Calculated properties

According to r2SCAN, CuO40Sc15Se8 in P1 has an energy relative to the most stable decomposition products of 15 meV per atom.
According to r2SCAN, Ba2F2MgO2 in I4/mmm has a bulk modulus of 77 GPa.
According to r²SCAN+rVV10, a (1 1 0)-oriented surface of I2InLi in I-42d has an E_vac − E_VBM of 5.50 eV.
According to B3LYP, B16O48Rh15Tl in R-3 has a magnetic moment per atom of 0.00 μB/atom.
According to HSE06, GaO8RbSb2Zn in P42/m has a calculated band gap of 3.45 eV.
At the NEVPT2 level, Ba3Sc2O6 in R-3c shows an E(⁴T_2) of Cr³⁺ of 2.31 eV and a Cr(III) ⁴T1(F) vertical excitation energy of 3.34 eV.
According to r²SCAN+rVV10, C4Hf4NW in I4/m (face: (0 0 1)) has a ⟨γ⟩_Wulff of 1.93 J/m2, a percentage area of the main crystallographic form in the equilibrium habit of 66 %, a flatness of the equilibrium crystal shape of 1.04, an elongation of the crystal's equilibrium form of 1, a sphericity of the Wulff shape of 0.81 and an energy of formation for a particle 5 nanometres in size of -0.800 eV/atom.
According to HSE06+D3, InF3 in R-3c has a calculated band gap of 6.49 eV. In experiments on it, the band gap is 8.2 eV.
According to r²SCAN+rVV10, a neutral missing Pd atom (VPd) in As2CdPd3Zr3 in Imm2 has a total magnetic moment difference (cell with one vacancy minus perfect cell) of 0.00 μB.
At the r2SCAN level, BeCN2 in Pna21 shows a V/N of 6.1 Å3/atom.
At the r2SCAN level, ScRhTe in P63mc shows a shear modulus of 48 GPa and an elastic modulus of 127 GPa.
At the r2SCAN level, NaTaN2 in R-3m shows a bulk modulus of 148 GPa.
At the r2SCAN level, HoO4Pa in P42/mmc (remark: 4f moments left out) shows a magnetic moment per atom of 0.00 μB/atom.
According to r²SCAN+rVV10, Au8F48Sb6TcW in P-1 (remark: the magnetic order is undecided) has a magnetic moment per atom of 0.05 μB/atom.
At the r2SCAN level, BaGaS5SmSr in Ima2 shows a V/N of 24.1 Å3/atom.
At the r²SCAN+rVV10 level, a (10-11)-oriented surface of BaH6KLu in P-6m2 (remark: may be polar) shows a surface energy σ of 0.85 J/m2.
At the r²SCAN+rVV10 level, a (1 3 0)-oriented surface of AlN4NaZr2 in Cmcm shows a surface energy σ of 1.41 J/m2.
According to HSE06, La2OSn in I-42d has a calculated band gap of 0.12 eV.
At the rev-vdW-DF2 level, Ag6In12IrLi4Pd8Rh in F-43m shows a V/N of 17.4 Å3/atom.
According to r2SCAN, a (1 1 0)-oriented surface of Si2ThY in Pmma has a surface energy σ of 1.13 J/m2.
At the r2SCAN level, IrY2 in Fm-3m shows a ΔE_f of -0.72 eV/atom.
At the DD-r²SCANH with spin-orbit coupling level, AlInO6Te in P-31c shows a smallest vertical gap relative to the band gap E_g, both from DD-r2SCANH of 0.13 eV.
According to HSE06, S2Sc4Si in Cmcm has a calculated band gap of 0.00 eV.
According to r²SCAN+rVV10, Sb23O30F3 in Cm has a density ρ of 5.47 g/cm3, an energy relative to the most stable decomposition products of 55 meV per atom and a cohesive energy per atom of 4.11 eV/atom.